LAK on r²SCAN geometries gives an O atom (bonded to 3 In and 1 Zn; 3.42 Å from the defect) at an O vacancy with one H 4.6 Å away (charge -1; as H on metal; the missing O was bonded to 3 In and 1 Zn; the metals nearest to the vacant site are In at 1.7 Å, In at 2.3 Å, In at 2.5 Å, In at 2.5 Å and Zn at 3.5 Å) in amorphous indium zinc oxide with an atomic In:Zn ratio of 1:1 (remark: such values missed their lab check; a learned potential made the glass; it may ionize in a larger cell; metals trap two of the electrons, and in HSE06 such forms are almost never as stable as charge +1) a quadrupole coupling C_Q of ¹⁷O of -1.38 MHz.
r²SCAN predicts that an O atom (bonded to 2 In and 1 Ga; 3.11 Å from the defect) at interstitial H (charge -1; as a hydroxyl; nearest metals Ga at 2.3 Å, Zn at 2.5 Å, Zn at 2.8 Å, Ga at 2.9 Å and In at 2.9 Å) in amorphous In-Ga-Zn-O (In:Ga:Zn = 2:3:1) (remark: such values missed their lab check; a learned potential made the glass; it may ionize in a larger cell; metals trap two of the electrons, and in HSE06 such forms are almost never as stable as charge +1) has a quadrupole coupling C_Q of ¹⁷O of 5.63 MHz and a field-gradient asymmetry η of 0.39.
LAK on r²SCAN geometries gives an O atom (bonded to 3 In at 2.10 to 2.12 Å) in amorphous indium gallium oxide with an atomic In:Ga ratio of 1:1 (quenched sample no. 5, free of defects) (remark: such values missed their lab check; a learned potential made the glass) a quadrupole coupling C_Q of ¹⁷O of 4.38 MHz.
HSE06 on r²SCAN geometries gives an O atom (bonded to 4 Zn; 2.77 Å from the defect) at an O vacancy holding two H (charge +2; as one H on metal and a hydroxyl; the missing O was bonded to 4 Zn; nearest metals Zn at 1.9 Å, Zn at 2.0 Å, Zn at 2.4 Å, Zn at 2.7 Å and Zn at 3.5 Å) in amorphous gallium zinc oxide with an atomic Ga:Zn ratio of 1:5 (remark: such values missed their lab check; a learned potential made the glass) a quadrupole coupling C_Q of ¹⁷O of 4.36 MHz.
HSE06 on r²SCAN geometries gives an O atom (bonded to 2 In and 1 Ga; 2.72 Å from the defect) at an O vacancy holding one H (charge -1; as H on metal; the missing O was bonded to 2 Ga; nearest metals Ga at 1.4 Å, Ga at 1.7 Å, Ga at 2.6 Å, In at 2.9 Å and In at 3.5 Å) in amorphous In-Ga oxide (In:Ga = 1:2) (remark: such values missed their lab check; a learned potential made the glass; metals trap two of the electrons, and in HSE06 such forms are almost never as stable as charge +1) a quadrupole coupling C_Q of ¹⁷O of 5.44 MHz.
HSE06 on r²SCAN geometries predicts that an O atom (bonded to 2 In, 1 Ga and 1 Zn; to 1 In, 1 Ga and 2 Zn without the defect; 3.95 Å from the defect) at interstitial H (charge +1; as a hydroxyl; nearest metals Zn at 2.3 Å, In at 2.6 Å, Ga at 2.8 Å, Zn at 2.9 Å and Ga at 2.9 Å) in amorphous In-Ga-Zn-O (In:Ga:Zn = 1:3:2) (remark: such values missed their lab check; a learned potential made the glass; includes a lasting rearrangement of the glass) has a quadrupole coupling C_Q of ¹⁷O of 3.37 MHz.
r²SCAN predicts that an O atom (bonded to 2 In, 1 Ga and 1 Zn; 2.92 Å from the defect) at interstitial H (charge -1; as a hydroxyl; nearest metals Zn at 2.4 Å, In at 2.5 Å, Zn at 2.7 Å, In at 2.8 Å and In at 3.0 Å) in amorphous In-Ga-Zn-O (In:Ga:Zn = 4:1:1) (remark: such values missed their lab check; a learned potential made the glass; it may ionize in a larger cell; metals trap two of the electrons, and in HSE06 such forms are almost never as stable as charge +1) has a quadrupole coupling C_Q of ¹⁷O of -2.46 MHz and a field-gradient asymmetry η of 0.19.
LAK on r²SCAN geometries gives an O atom (bonded to 2 In and 2 Zn; 2.77 Å from the defect) at interstitial H (charge -1; as H on metal; nearest metals Zn at 1.6 Å, Zn at 1.7 Å, Zn at 2.8 Å, Zn at 2.8 Å and Ga at 3.0 Å) in amorphous In-Ga-Zn-O (In:Ga:Zn = 2:1:3) (remark: such values missed their lab check; a learned potential made the glass; usually not the lowest form at this charge) a quadrupole coupling C_Q of ¹⁷O of -2.77 MHz.
r²SCAN gives an O atom (bonded to 1 In, 1 Ga and 2 Zn; 3.53 Å from the defect) at interstitial H (charge +1; as a hydroxyl; nearest metals Zn at 2.4 Å, Zn at 2.4 Å, In at 2.5 Å, In at 2.6 Å and Ga at 2.7 Å) in amorphous In-Ga-Zn-O (In:Ga:Zn = 2:1:2) (remark: such values missed their lab check; a learned potential made the glass) a quadrupole coupling C_Q of ¹⁷O of -1.28 MHz and a field-gradient asymmetry η of 0.41.
r²SCAN gives an O atom (bonded to 2 In, 1 Ga and 1 Zn; 3.67 Å from the defect) at an O vacancy (charge 0; the missing O was bonded to 2 In, 1 Ga and 1 Zn; nearest metals In at 1.7 Å, Ga at 1.8 Å, In at 2.7 Å, Zn at 2.7 Å and Ga at 3.6 Å) in amorphous In-Ga-Zn-O (In:Ga:Zn = 3:1:2) (remark: such values missed their lab check; a learned potential made the glass) a quadrupole coupling C_Q of ¹⁷O of 4.14 MHz and a field-gradient asymmetry η of 0.84.
LAK on r²SCAN geometries gives an O atom (bonded to 2 In and 2 Zn at 2.00 to 2.33 Å) in amorphous In-Ga-Zn oxide (In:Ga:Zn = 1:2:1) (defect-free, quenched sample 6) (remark: such values missed their lab check; a learned potential made the glass) a quadrupole coupling C_Q of ¹⁷O of 1.49 MHz.
r²SCAN gives an O atom (bonded to 3 In and 1 Ga; 2.85 Å from the defect) at an O vacancy holding one H (charge +1; as H on metal; the missing O was bonded to 2 In and 2 Ga; nearest metals Ga at 1.8 Å, In at 2.2 Å, Ga at 2.3 Å, In at 2.4 Å and Ga at 3.4 Å) in amorphous indium gallium oxide with an atomic In:Ga ratio of 2:1 (remark: such values missed their lab check; a learned potential made the glass; the structure isn't a minimum in HSE06) a quadrupole coupling C_Q of ¹⁷O of -2.55 MHz and a field-gradient asymmetry η of 0.30.